First-principles data

(NH$_4$)$_4$(HTeOF$_3$)(HTeSO$_5$F$_3$)(SO$_4$) (P1) was studied in r2SCAN+rVV10 shifted to the HSE06 gap, where its zero-frequency electronic refractive index equals 1.59, its high-frequency relative permittivity equals 2.54, its optical constant n at 589 nm equals 1.61, its Δn (long-wavelength limit) equals 0.053, its birefringence at 589 nm equals 0.060 and its V$_d$ equals 52.

Within r2SCAN+rVV10 shifted to the HSE06 gap, Cs$_2$PaSe$_3$ (C2/m) is found to have a zero-frequency electronic refractive index of 2.09, a high-frequency relative permittivity of 4.35, an optical constant n at 589 nm of 2.17, a Δn (long-wavelength limit) of 0.050, a birefringence at 589 nm of 0.062 and a photon energy at which the direct absorption coefficient reaches 1 μm⁻¹ of 3.01 eV.

RhSbSe$_4$ (C2/m) was studied in r2SCAN+rVV10 shifted to the HSE06 gap, where its zero-frequency electronic refractive index equals 3.76, its high-frequency relative permittivity equals 14.1, its optical constant n at 589 nm equals 4.45, its Δn (long-wavelength limit) equals 0.359, its birefringence at 589 nm equals 1.357 and its photon energy at which the direct absorption coefficient reaches 1 μm⁻¹ equals 1.02 eV.

Within r2SCAN+U shifted to the HSE06 gap, MnPaF$_6$ (R$\bar{3}$) is found to have a zero-frequency electronic refractive index of 1.44, a high-frequency relative permittivity of 2.07, an optical constant n at 589 nm of 1.45, a Δn (long-wavelength limit) of 0.001, a birefringence at 589 nm of 0.001 and a V$_d$ of 58.

C$_{12}$H$_{10}$O$_4$ (P$\bar{1}$) was studied in r2SCAN+rVV10 shifted to the HSE06 gap, where its zero-frequency electronic refractive index equals 1.87, its high-frequency relative permittivity equals 3.48, its optical constant n at 589 nm equals 1.97, its Δn (long-wavelength limit) equals 0.597, its birefringence at 589 nm equals 0.759 and its V$_d$ equals 9.2.

Within r2SCAN shifted to the HSE06 gap, YGa$_2$BO$_6$ (C2/c) is found to have a zero-frequency electronic refractive index of 1.79, a high-frequency relative permittivity of 3.20, an optical constant n at 589 nm of 1.81, a Δn (long-wavelength limit) of 0.056, a birefringence at 589 nm of 0.058 and a V$_d$ of 52.

CrMoSe$_2$S$_2$ (P$\bar{6}$m2) was studied in r2SCAN+rVV10 shifted to the HSE06 gap, where its zero-frequency electronic refractive index equals 4.17, its high-frequency relative permittivity equals 17.4, its optical constant n at 589 nm equals 4.08, its Δn (long-wavelength limit) equals 1.588, its birefringence at 589 nm equals 1.003 and its photon energy at which the direct absorption coefficient reaches 1 μm⁻¹ equals 0.79 eV.

MoBr3 (P63/mcm) was studied in r2SCAN+U+rVV10 shifted to the HSE06 gap, where its zero-frequency electronic refractive index equals 2.18, its high-frequency relative permittivity equals 4.74, its optical constant n at 589 nm equals 2.30, its Δn (long-wavelength limit) equals 0.174, its birefringence at 589 nm equals 0.221 and its V$_d$ equals 11.

PbGa$_2$I$_2$Br$_2$ (C2/m) was studied in r2SCAN+rVV10 shifted to the HSE06 gap, where its zero-frequency electronic refractive index equals 2.45, its high-frequency relative permittivity equals 6.03, its optical constant n at 589 nm equals 2.68, its Δn (long-wavelength limit) equals 0.149, its birefringence at 589 nm equals 0.213 and its V$_d$ equals 7.6.

UAc₃Na₃S₈ (No. 166) was studied in r2SCAN+rVV10 shifted to the HSE06 gap, where its zero-frequency electronic refractive index equals 2.06, its high-frequency relative permittivity equals 4.25, its optical constant n at 589 nm equals 2.13, its Δn (long-wavelength limit) equals 0.145, its birefringence at 589 nm equals 0.175 and its photon energy at which the direct absorption coefficient reaches 1 μm⁻¹ equals 2.74 eV.

CoGaCr$_4$S$_8$ (F$\bar{4}$3m) was studied in r2SCAN shifted to the HSE06 gap, where its zero-frequency electronic refractive index equals 3.39, its high-frequency relative permittivity equals 11.5, its optical constant n at 589 nm equals 2.99, its photon energy at which the direct absorption coefficient reaches 1 μm⁻¹ equals 0.80 eV, its calculated optical absorption onset relative to E$_g$ equals 0.00 eV and its photon energy at which the direct absorption coefficient reaches 10 μm⁻¹ equals 1.51 eV.

FrK2Ag3Bi2 (R-3m) was studied in r2SCAN+rVV10 shifted to the HSE06 gap, where its zero-frequency electronic refractive index equals 3.07, its high-frequency relative permittivity equals 9.45, its optical constant n at 589 nm equals 4.40, its Δn (long-wavelength limit) equals 0.185, its birefringence at 589 nm equals 1.191 and its photon energy at which the direct absorption coefficient reaches 1 μm⁻¹ equals 1.49 eV.

Cs$_3$Cu$_5$O$_4$ (P2$_1$/c) was studied in r2SCAN shifted to the HSE06 gap, where its zero-frequency electronic refractive index equals 1.94, its high-frequency relative permittivity equals 3.77, its optical constant n at 589 nm equals 2.03, its Δn (long-wavelength limit) equals 0.028, its birefringence at 589 nm equals 0.036 and its V$_d$ equals 13.

FrAcSe$_2$ (R$\bar{3}$m) was studied in r2SCAN+rVV10 shifted to the HSE06 gap, where its zero-frequency electronic refractive index equals 2.18, its high-frequency relative permittivity equals 4.74, its optical constant n at 589 nm equals 2.29, its Δn (long-wavelength limit) equals 0.056, its birefringence at 589 nm equals 0.071 and its V$_d$ equals 13.

ZrSe$_2$ (I4/m) was studied in r2SCAN+rVV10 shifted to the HSE06 gap, where its zero-frequency electronic refractive index equals 3.06, its high-frequency relative permittivity equals 9.34, its optical constant n at 589 nm equals 4.18, its Δn (long-wavelength limit) equals 0.332, its birefringence at 589 nm equals 0.739 and its photon energy at which the direct absorption coefficient reaches 1 μm⁻¹ equals 1.42 eV.

Rb$_3$Mn$_2$Br$_4$Cl$_3$ (Immm) was studied in r2SCAN+U+rVV10 shifted to the HSE06 gap, where its zero-frequency electronic refractive index equals 1.76, its high-frequency relative permittivity equals 3.09, its optical constant n at 589 nm equals 1.79, its Δn (long-wavelength limit) equals 0.028, its birefringence at 589 nm equals 0.033 and its V$_d$ equals 33.

Within r2SCAN shifted to the HSE06 gap, LaCmV2O8 (I-4m2) is found to have a zero-frequency electronic refractive index of 2.02, a high-frequency relative permittivity of 4.09, an optical constant n at 589 nm of 2.07, a Δn (long-wavelength limit) of 0.150, a birefringence at 589 nm of 0.161 and a V$_d$ of 30.

Ba$_3$As$_2$P$_4$O$_{16}$ (C2/c) was studied in r2SCAN shifted to the HSE06 gap, where its zero-frequency electronic refractive index equals 1.70, its high-frequency relative permittivity equals 2.89, its optical constant n at 589 nm equals 1.72, its Δn (long-wavelength limit) equals 0.033, its birefringence at 589 nm equals 0.037 and its V$_d$ equals 56.

Within r2SCAN+rVV10 shifted to the HSE06 gap, C$_{13}$H$_{21}$NO$_2$S$_2$ (P2$_1$) is found to have a zero-frequency electronic refractive index of 1.70, a high-frequency relative permittivity of 2.88, an optical constant n at 589 nm of 1.72, a Δn (long-wavelength limit) of 0.105, a birefringence at 589 nm of 0.118 and a V$_d$ of 37.

K$_2$GeBr$_2$Cl$_2$ (I4/mmm) was studied in r2SCAN+rVV10 shifted to the HSE06 gap, where its zero-frequency electronic refractive index equals 2.07, its high-frequency relative permittivity equals 4.30, its optical constant n at 589 nm equals 2.39, its Δn (long-wavelength limit) equals 0.186, its birefringence at 589 nm equals 0.537 and its photon energy at which the direct absorption coefficient reaches 1 μm⁻¹ equals 1.93 eV.

Within r2SCAN+U shifted to the HSE06 gap, Li$_3$CoMn$_2$O$_6$ (C2) is found to have a zero-frequency electronic refractive index of 2.16, a high-frequency relative permittivity of 4.68, an optical constant n at 589 nm of 2.28, a Δn (long-wavelength limit) of 0.203, a birefringence at 589 nm of 0.226 and a photon energy at which the direct absorption coefficient reaches 1 μm⁻¹ of 2.73 eV.

Within r2SCAN shifted to the HSE06 gap, CsSF5 (P21/m) is found to have a zero-frequency electronic refractive index of 1.50, a high-frequency relative permittivity of 2.24, an optical constant n at 589 nm of 1.51, a Δn (long-wavelength limit) of 0.109, a birefringence at 589 nm of 0.115 and a V$_d$ of 60.

Cs3KCl4 (Cmmm) was studied in r2SCAN+rVV10 shifted to the HSE06 gap, where its zero-frequency electronic refractive index equals 1.57, its high-frequency relative permittivity equals 2.47, its optical constant n at 589 nm equals 1.59, its Δn (long-wavelength limit) equals 0.001, its birefringence at 589 nm equals 0.001 and its V$_d$ equals 49.

SrBON (P2$_1$/c) was studied in r2SCAN shifted to the HSE06 gap, where its zero-frequency electronic refractive index equals 1.86, its high-frequency relative permittivity equals 3.47, its optical constant n at 589 nm equals 1.89, its Δn (long-wavelength limit) equals 0.096, its birefringence at 589 nm equals 0.104 and its V$_d$ equals 40.

Within r2SCAN+U shifted to the HSE06 gap, MgCrTi(PO$_4$)$_3$ (R3c) is found to have a zero-frequency electronic refractive index of 1.77, a high-frequency relative permittivity of 3.12, an optical constant n at 589 nm of 1.80, a Δn (long-wavelength limit) of 0.021, a birefringence at 589 nm of 0.022 and a V$_d$ of 30.

MoOSeCl7 (P-1) was studied in r2SCAN+U+rVV10 shifted to the HSE06 gap, where its zero-frequency electronic refractive index equals 2.16, its high-frequency relative permittivity equals 4.67, its optical constant n at 589 nm equals 2.32, its Δn (long-wavelength limit) equals 0.091, its birefringence at 589 nm equals 0.145 and its V$_d$ equals 7.6.

C$_{14}$H$_{16}$B$_2$F$_4$N$_4$ (P2$_1$/c) was studied in r2SCAN+rVV10 shifted to the HSE06 gap, where its zero-frequency electronic refractive index equals 1.89, its high-frequency relative permittivity equals 3.55, its optical constant n at 589 nm equals 2.20, its Δn (long-wavelength limit) equals 0.608, its birefringence at 589 nm equals 1.243 and its photon energy at which the direct absorption coefficient reaches 1 μm⁻¹ equals 2.54 eV.

Bi$_4$(P$_2$S$_6$)$_3$ (P2$_1$/c) was studied in r2SCAN shifted to the HSE06 gap with spin–orbit coupling, where its zero-frequency electronic refractive index equals 2.80, its high-frequency relative permittivity equals 7.82, its optical constant n at 589 nm equals 3.24, its Δn (long-wavelength limit) equals 0.197, its birefringence at 589 nm equals 0.312 and its photon energy at which the direct absorption coefficient reaches 1 μm⁻¹ equals 2.18 eV.

Within r2SCAN shifted to the HSE06 gap, YBiWO$_6$ (P$\bar{3}$1c) is found to have a zero-frequency electronic refractive index of 2.33, a high-frequency relative permittivity of 5.41, an optical constant n at 589 nm of 2.45, a Δn (long-wavelength limit) of 0.065, a birefringence at 589 nm of 0.057 and a V$_d$ of 14.

Within r2SCAN shifted to the HSE06 gap with spin–orbit coupling, Ba$_3$MgPa$_2$O$_9$ (P$\bar{3}$m1) is found to have a zero-frequency electronic refractive index of 1.95, a high-frequency relative permittivity of 3.79, an optical constant n at 589 nm of 1.98, a Δn (long-wavelength limit) of 0.015, a birefringence at 589 nm of 0.016 and a V$_d$ of 43.

Within r2SCAN+rVV10 shifted to the HSE06 gap, Cs$_5$S$_3$ (I4/m) is found to have a zero-frequency electronic refractive index of 1.95, a high-frequency relative permittivity of 3.82, an optical constant n at 589 nm of 2.03, a Δn (long-wavelength limit) of 0.042, a birefringence at 589 nm of 0.047 and a photon energy at which the direct absorption coefficient reaches 1 μm⁻¹ of 2.99 eV.

Sr$_3$ErRhO$_6$ (R$\bar{3}$c) was studied in r2SCAN shifted to the HSE06 gap, where its zero-frequency electronic refractive index equals 2.03, its high-frequency relative permittivity equals 4.12, its optical constant n at 589 nm equals 2.08, its Δn (long-wavelength limit) equals 0.112, its birefringence at 589 nm equals 0.125 and its V$_d$ equals 30.